Computed values

[r²SCAN] ZrN (zirconium(III) nitride) [Fm3̄m], under uniaxial strain perpendicular to (100), in-plane lattice parameters fixed (remark: past the first instability in r2SCAN): distance between the Zr-N neighbours that the load stretches most (at 12% tensile strain) = 2.568 Å, distance between the Zr-N neighbours that the load stretches most (at 15% tensile strain) = 2.637 Å, distance between the Zr-N neighbours that the load stretches most (at 18% tensile strain) = 2.706 Å